DFT results

CsFeSe₂ (cesium iron selenide) [C2/c] (element: Se, hole: whole) was studied in r2SCAN, with a whole hole, where its Se K-edge E_0 (first inflection, FCH) equals 12675.9 eV, its Se K-edge first-peak energy with a full core hole equals 12683.6 eV, its full-core-hole (FCH) Se 1s photoabsorption cross section at the lowest-energy peak equals 0.02 Mb and its Se K-edge XANES main peak position with a full core hole equals 12683.6 eV.